First-principles data

## ordered W₀.₅Mo₀.₅Se₂ (Cmm2)
r²SCAN+rVV10 shifted to the HSE06 gap results
calculated E_onset − Eg: 0.40 eV
photon energy hν at the 10 per micron onset of direct absorption: 2.01 eV
α_dir(589 nm): 13 per μm
η_max of an ideal 0.5 μm thick solar cell (direct transitions only): 18.8 %

## Ra₃Se₇U (Imm2)
r²SCAN+rVV10 shifted to the HSE06 gap results
calculated E_onset − Eg: 0.18 eV
photon energy hν at the 10 per micron onset of direct absorption: 3.06 eV
α_dir(589 nm): 3.0 per μm
η_max of an ideal 0.5 μm thick solar cell (direct transitions only): 18.5 %